Calculated properties

Within transition-state theory on rev-vdW-DF2//r²SCAN+rVV10 (no better than guessing on published processes), the initial uptake of MoOCl4 with no inhibitor on bare Mo(110) versus methylated amorphous SiO<sub>2</sub> (a model of SiOCH), with 2.8 Si-CH<sub>3</sub> and 1.4 OH per nm² (under 10 Pa of precursor) (remark: this method missed its lab check on sticking probabilities; first steps on ideal surfaces, not a film's selectivity; one patch of a glass that a learned potential made; the slab may have a lower form; this approach missed its lab check on selectivity; uptake on Mo(110) may be too high) is found to have a lg of the substrate-to-substrate uptake rate ratio, Mo(110) divided by SiOCH, T = 250 °C of 4.6, a lg of the substrate-to-substrate uptake rate ratio, Mo(110) divided by SiOCH, T = 400 °C of 4.6 and a lg of the substrate-to-substrate uptake rate ratio, Mo(110) divided by SiOCH, T = 550 °C of 4.6.